Simulation summary

IrLaAs2 (space group R-3m)
functional: PET-MAD-S 1.6 (machine-learned potential)
arithmetic mean of the Voigt and Reuss shear moduli: 54.98 GPa
Young's modulus (Voigt–Reuss–Hill average): 139.5 GPa
C11: 214.1 GPa
C12: 68.01 GPa
C13: 64.65 GPa
C33: 118.3 GPa

Hg4S2SeTe (space group I-4)
functional: GGA-PBEsol
arithmetic mean of the Voigt and Reuss shear moduli: 14.51 GPa
Young's modulus (Voigt–Reuss–Hill average): 39.86 GPa
C11: 63.41 GPa
C12: 47.18 GPa
C13: 47.33 GPa
C33: 62.82 GPa

ZnAuCsTeSe (space group C2/m)
functional: PET-MAD-S 1.6 (machine-learned potential)
arithmetic mean of the Voigt and Reuss shear moduli: 8.20 GPa
Young's modulus (Voigt–Reuss–Hill average): 21.66 GPa
highest Γ-point phonon frequency of the simulation cell: 215.4 cm⁻¹
enthalpy of mixing ΔH_mix from the Cmme end members CsAuZnSe2 and CsAuZnTe2: 6.458 meV atom⁻¹
Poisson's ratio (Hill): 0.321
polycrystalline longitudinal sound velocity: 2.236 km s⁻¹

Ag2CdSiTe4 (space group I-42m)
functional: PET-OMAD-S (machine-learned potential)
arithmetic mean of the Voigt and Reuss shear moduli: 15.20 GPa
Young's modulus (Voigt–Reuss–Hill average): 40.99 GPa
C11: 59.10 GPa
C12: 40.32 GPa
C13: 36.98 GPa
C33: 59.31 GPa